DFT results

Ag on GaSb(001) was studied in r²SCAN with HSE06 band edges (remark: this method failed a lab check: a barrier's change between two contacts on one III–V crystal; this method failed a lab check: a barrier's change between two nitrides or other such compounds on Si or Ge), where its barrier height ΦBn equals 0.39 eV and its barrier height ΦBp equals 0.14 eV. Experimentally, Ag on GaSb has a Schottky barrier for electrons of 0.45 eV (300 K, n-type; average where reported values spread).
Ni3Sn4 on β-Ga2O3(001) was studied in r²SCAN with HSE06 band edges (remark: this method failed its lab check), where its barrier height ΦBn equals 1.28 eV and its barrier height ΦBp equals 2.90 eV.
Within r²SCAN+rVV10 with HSE06 band edges, the ZrTe(10-10) (P-6m2)/ZnAl2Te4(100) (I-4) interface (remark: this method failed a lab check: a barrier's change between two metals on one substrate) is found to have a barrier height ΦBn of 0.61 eV and a barrier height ΦBp of 1.58 eV.
Within r²SCAN+rVV10 with HSE06 band edges, the LuRh2(110) (Fd-3m)/Te(10-10) (P3_121) interface (remark: this method failed a lab check: a barrier's change between two metals on one substrate) is found to have a barrier height ΦBn of 0.31 eV and a barrier height ΦBp of 0.10 eV.
Pm-3n Mo3Si(100) on Fm-3m CaTe(100) was studied in r²SCAN+rVV10 with HSE06 band edges (remark: this method failed a lab check: a barrier's change between two metals on one substrate), where its barrier height ΦBn equals 0.51 eV and its barrier height ΦBp equals 1.51 eV.
Ni(001) on a TiO2(110) (brookite structure) substrate was studied in r²SCAN+rVV10 with HSE06 band edges, where its barrier height ΦBn equals 0.45 eV. Experimentally, Ni on TiO2 (rutile) has a Schottky barrier for electrons of 1.1 eV (film, 298 K, effective barrier, thermally grown oxide on Ti, current-voltage).
the RhTe(10-11) (P6_3/mmc)/As2Se3(010) (P2_1/c) interface was studied in r²SCAN+rVV10 with HSE06 band edges (remark: this method failed a lab check: a barrier's change between two metals on one substrate), where its barrier height ΦBn equals 0.90 eV and its barrier height ΦBp equals 1.06 eV.
Within r²SCAN+rVV10 with HSE06 band edges, the HoRh(100) (Pm-3m)/AlSb(110) (F-43m) interface (remark: this method failed a lab check: a barrier's change between two metals on one substrate; 4f levels left out) is found to have a barrier height ΦBn of 1.07 eV and a barrier height ΦBp of 0.48 eV.